- In<sub>8</sub>AsP<sub>2</sub>Sb<sub>5</sub> (Cm): GGA-PBEsol In<sub>8</sub>P<sub>3</sub>Sb<sub>5</sub>–In<sub>8</sub>As<sub>3</sub>Sb<sub>5</sub> mixing energy (Cm endmembers as reference) 0.128 meV/atom